First-principles data

hydroxylated monoclinic HfO2(-111) surface (2.3 terminal OH/nm², 2.3 bridging OH/nm²), S atom (in COS; bonded to C, and to Hf of the surface) of reacted COS (turned into CHO2S (with OH from the slab, on Hf)), at a coverage of 0.76/nm² by PBEsol ΔSCF on r²SCAN+rVV10 geometries (remark: not checked against measurements; other products may be lower) -> S 2p3/2 core-level shift (CLS) from the line of S bound to C in gas-phase COS -3.27 eV
bare zinc-blende ZnS(110), S atom (bonded to H and C, and to Zn of the surface) of intact adsorbed EtSH, at a coverage of 0.82/nm² by r²SCAN ΔSCF on r²SCAN+rVV10 geometries (remark: not checked against measurements) -> S 2p3/2 core-level shift (CLS) referenced to S bonded to H and C in gas-phase C2H5SH -0.02 eV, initial-state part of the S 2p3/2 shift (relative to S bonded to H and C in gaseous EtSH) 1.85 eV, final-state (screening) part of the S 2p3/2 shift (relative to S bonded to H and C in gaseous EtSH) -1.87 eV
O(2×2)/Ru(0001) surface with hcp-site O at 1/4 ML coverage, S atom (bonded to O and 2 Cl) of intact adsorbed SOCl2, at a coverage of 0.99/nm² by RPBE ΔSCF on r²SCAN+rVV10 geometries (remark: not checked against measurements; at best metastable, as a reacted form is lower) -> vacuum-referenced S 2p3/2 BE shift (WF of the adsorbate-free surface added) from S coordinated to O and 2 Cl in SOCl2 vapor -3.53 eV
clean diamond(100)-(2×1) surface with symmetric dimers, S atom (in C2H5S; bonded to C, and to C of the surface) of reacted EtSH (split into C2H5S (on C) and H (on C)), at a coverage of 0.99/nm² by PBEsol ΔSCF on r²SCAN+rVV10 geometries (remark: not checked against measurements; other products may be lower) -> S 2p3/2 core-level shift (CLS) referenced to S bonded to H and C in gas-phase C2H5SH -1.05 eV
TiN(100) (clean surface), S atom (bonded to O) of intact adsorbed SOCl2, at a coverage of 0.86/nm² by RPBE ΔSCF on r²SCAN+rVV10 geometries (remark: not checked against measurements; partly dissociated, with a bond stretched by over 18%; at best metastable, as a reacted form is lower) -> vacuum-referenced S 2p3/2 BE shift (WF of the adsorbate-free surface added) from S coordinated to O and 2 Cl in SOCl2 vapor -8.86 eV
α-Al2O3(1-102) after hydroxylation, with 4.1 OH/nm² in terminal and 4.1 OH/nm² in bridging positions, S atom (bonded to H and C, and to Al of the surface; accepting an H bond from O, donating an H bond to O) of intact adsorbed EtSH, at a coverage of 0.82/nm² by r²SCAN ΔSCF on r²SCAN+rVV10 geometries (remark: not checked against measurements; at best metastable, as a reacted form is lower) -> S 2p3/2 core-level shift (CLS) referenced to S bonded to H and C in gas-phase C2H5SH -1.37 eV, initial-state part of the S 2p3/2 shift (relative to S bonded to H and C in gaseous EtSH) 0.16 eV, final-state (screening) part of the S 2p3/2 shift (relative to S bonded to H and C in gaseous EtSH) -1.53 eV
clean, distorted cubic TaN(100) surface, S atom (bonded to 2 H, and to Ta of the surface) of intact adsorbed H2S, at a coverage of 0.65/nm² by r²SCAN ΔSCF on r²SCAN+rVV10 geometries (remark: not checked against measurements; the thin slab distorts; the surface is metastable, as it has a lower form; the slab is probably too thin, so it may be 0.4 eV off; at best metastable, as a reacted form is lower) -> S 2p3/2 BE shift from S with 2 bonded H neighbors in H2S vapor (WF of the adsorbate-free surface added) -2.43 eV, sulfur 2p3/2 chemical shift (initial-state part, relative to sulfur bonded to 2 H in H2S vapour, after adding the work function of the surface without adsorbates) 1.45 eV, final-state (FS) term of the S 2p3/2 CLS (ref. S bound to 2 H in H2S gas, adsorbate-free surface WF added) -3.88 eV
clean wurtzite ZnO(10-10), S atom (in SH; bonded to H, and to 2 Zn of the surface) of reacted H2S (split into SH (on Zn) and H (on O)), at a coverage of 0.75/nm² by PBEsol ΔSCF on r²SCAN+rVV10 geometries (remark: not checked against measurements; other products may be lower) -> ΔBE(S 2p3/2) vs. gas-phase H2S (reference S bonded to 2 H) -2.49 eV
α-quartz SiO2(0001) with 9.7 geminal silanols per nm², S atom (bonded to O and Si of the surface) of reacted atomic S (turned into HOS (with OH from the slab, on Si)), coverage 0.70 per nm² by r²SCAN ΔSCF on r²SCAN+rVV10 geometries (remark: not checked against measurements; other products may be lower) -> ΔBE(S 2p3/2) vs. gas-phase H2S (reference S bonded to 2 H) -0.66 eV, ΔBE_initial(S 2p3/2) vs. S bonded to 2 H in H2S(g) 1.05 eV, S 2p3/2 core-level shift minus its initial-state part, relative to S bonded to 2 H in gas-phase H2S -1.71 eV
bare Ti(0001), S atom (in C2H5S; bonded to C, and to 4 Ti of the surface) of reacted EtSH (split into C2H5S (on Ti) and H (on Ti)), coverage 0.84 per nm² by r²SCAN ΔSCF on r²SCAN+rVV10 geometries (remark: not checked against measurements; other products may be lower) -> core-level S 2p3/2 binding-energy shift (relative to S bonded to H and C in gaseous EtSH, after adding the adsorbate-free surface's work function) -1.92 eV, initial-state part of the S 2p3/2 shift (relative to S bonded to H and C in gaseous EtSH, after adding the adsorbate-free surface's work function) 1.62 eV, final-state (screening) part of the S 2p3/2 shift (relative to S bonded to H and C in gaseous EtSH, after adding the adsorbate-free surface's work function) -3.54 eV
GaN (10-10) face with all top gallium sites singly occupied by NH2 and all top nitrogen sites singly occupied by hydrogen, S atom (in SH; bonded to H, and to Ga of the surface; accepting 2 H bonds from N, donating an H bond to N) of the adsorbed product of the step NH2* + H2S → SH* + NH3, at a coverage of 1.01/nm² by PBEsol ΔSCF on r²SCAN+rVV10 geometries (remark: not checked against measurements; the product may have lower forms) -> ΔBE(S 2p3/2) vs. gas-phase H2S (reference S bonded to 2 H) -4.08 eV